[PBEsol+DMFT] RbFeO6I (P312): max. long-lived d moment (PM state) = 2.027 Bohr magnetons, largest instantaneous d-electron local moment = 2.340 Bohr magnetons